Computed values

Within PET-MAD-S 1.6 (machine-learned potential), Sc [R-3m] ((0001)-plane biaxial strain: +1%) is found to have an energy relative to the unstrained cell of 1.692 meV/atom and a mean in-plane stress, positive in tension of 1.061 GPa.
CoNiAl2 [P21] (-3% uniaxial strain along [100]) was studied in PET-OMat-S (machine-learned potential), where its energy relative to the unstrained cell equals 7.581 meV/atom and its uniaxial stress, positive in tension equals -6.620 GPa.
AlB2-type HfB2 [P6/mmm] (+1.6% biaxial strain in the (0001) plane) was studied in MACE-MPA-0 (machine-learned potential), where its energy relative to the unstrained cell equals 8.610 meV/atom and its mean in-plane stress, positive in tension equals 8.591 GPa.
SiO2 [C222_1] (+2% equibiaxial strain in (001), other strain components zero) was studied in PBEsol, where its energy relative to the unstrained cell equals 2.425 meV/atom and its mean in-plane stress, positive in tension equals 1.356 GPa.
Within PET-MAD-S 1.6 (machine-learned potential), ordered PbSe0.6Te0.4 [C2/m] ((001)-plane biaxial strain: -1%) is found to have an energy relative to the unstrained cell of 1.488 meV/atom and a mean in-plane stress, positive in tension of -0.750 GPa.
Within MEAM (force field), PtTi3 [Pm-3n] (+1.5% axial strain in the [111] direction) is found to have an energy relative to the unstrained cell of 1.110 meV/atom and a uniaxial stress, positive in tension of 1.462 GPa.
Within r²SCAN+rVV10, SnSSe [C2/m] (+1% [010] uniaxial strain, lateral dimensions fixed) (remark: doubtful: it includes the strain energy of another functional's geometry) is found to have an energy relative to the unstrained cell of 0.851 meV/atom.
AlInScN3 [I4mm] (+1% axial strain in the [110] direction) was studied in PBEsol, where its energy relative to the unstrained cell equals 0.803 meV/atom and its uniaxial stress, positive in tension equals 2.486 GPa.
Within PBE, ordered Sn0.25Ge0.5625Si0.1875 [Cm] ((100)-plane biaxial strain: -3%) is found to have an energy relative to the unstrained cell of 20.45 meV/atom and a mean in-plane stress, positive in tension of -4.370 GPa.
Within LAK, ordered InP0.25As0.75 [R3m] ((0001)-plane biaxial strain: +3%) is found to have an energy relative to the unstrained cell of 17.79 meV/atom and a mean in-plane stress, positive in tension of 3.303 GPa.
InGa4AlN6 [Cm] (-1% uniaxial strain along [100]) was studied in LDA, where its energy relative to the unstrained cell equals 0.998 meV/atom and its uniaxial stress, positive in tension equals -2.648 GPa.
Within EAM (force field), CoMoTi [Ima2] ((100)-plane biaxial strain: +2.4%) is found to have an energy relative to the unstrained cell of 14.72 meV/atom and a mean in-plane stress, positive in tension of 6.432 GPa.
Within PBE, InCu2ScO4 [P-3m1] ((0001)-plane biaxial strain: +2%) is found to have an energy relative to the unstrained cell of 6.431 meV/atom and a mean in-plane stress, positive in tension of 3.639 GPa.
MoW2O9 [Cmmm] ((001)-plane biaxial strain: +1%) was studied in PBEsol, where its energy relative to the unstrained cell equals 3.609 meV/atom and its mean in-plane stress, positive in tension equals 4.469 GPa.
MnTiPb2O6 [P4/mmm] ((001)-plane biaxial strain: -1%) was studied in MACE-MPA-0 (machine-learned potential), where its energy relative to the unstrained cell equals 2.173 meV/atom and its mean in-plane stress, positive in tension equals -2.861 GPa.
Within PET-OMat-S (machine-learned potential), zircon (ZrSiO4) (+0.75% axial strain in the [001] direction) is found to have an energy relative to the unstrained cell of 0.661 meV/atom and a uniaxial stress, positive in tension of 2.502 GPa.